Simulation summary

[r2SCAN] a-In40O60, point defect Y_In, mean over sites (remark: the same calculation in HSE06 failed its lab check; a learned potential made the glass): ε(0/+1) − E_v = 0.07 eV
[HSE06] amorphous HfO2, Cd on Hf's site, mean over sites (remark: this method failed its lab check; a learned potential made the glass): ε(-1/0) − E_v = 1.93 eV, E_c − ε(-1/0) = 3.68 eV, ε(-2/-1) − E_v = 1.26 eV, E_c − ε(-2/-1) = 4.36 eV, ε(-2/0) − E_v = 1.59 eV, E_c − ε(-2/0) = 4.02 eV
[HSE06] amorphous ZrO2, Sn on Zr's site, mean over sites (remark: this method failed its lab check; a learned potential made the glass): ε(-1/0) − E_v = 4.39 eV, E_c − ε(-1/0) = 0.82 eV, ε(-2/-1) − E_v = 3.23 eV, E_c − ε(-2/-1) = 1.98 eV, ε(-2/0) − E_v = 3.81 eV, E_c − ε(-2/0) = 1.40 eV
[r2SCAN] amorphous Si3N4, interstitial Cl, mean over sites (remark: the same calculation in HSE06 failed its lab check in oxides; a learned potential made the glass): ε(0/+1) − E_v = 0.58 eV, ε(-1/0) − E_v = 0.44 eV, ε(-1/+1) − E_v = 0.51 eV
[HSE06] a-La18.18Si18.18O63.64, point defect V_Si, mean over sites (remark: this method failed its lab check; a learned potential made the glass): ε(-3/-2) − E_v = 3.12 eV, E_c − ε(-3/-2) = 2.71 eV, ε(-4/-3) − E_v = 2.28 eV, E_c − ε(-4/-3) = 3.55 eV, ε(-4/-2) − E_v = 2.70 eV, E_c − ε(-4/-2) = 3.13 eV
[HSE06] amorphous InGaZnO4, S on O's site, mean over sites (remark: this method failed its lab check; a learned potential made the glass; only 1 of 6 sites gave a value): ε(-1/0) − E_v = 3.73 eV, E_c − ε(-1/0) = -0.94 eV
[HSE06] a-Hf18.18Si18.18O45.45N18.18, point defect O_N, mean over sites (remark: this method failed its lab check in oxides; a learned potential made the glass): ε(-1/+1) − E_v = 3.61 eV, E_c − ε(-1/+1) = 0.78 eV
[r2SCAN] a-La18.18Hf18.18O63.64, point defect Ge_Hf, mean over sites (remark: the same calculation in HSE06 failed its lab check; a learned potential made the glass): ε(0/+1) − E_v = 0.14 eV, ε(-1/0) − E_v = 3.45 eV, ε(-2/-1) − E_v = 2.02 eV, ε(-2/0) − E_v = 2.74 eV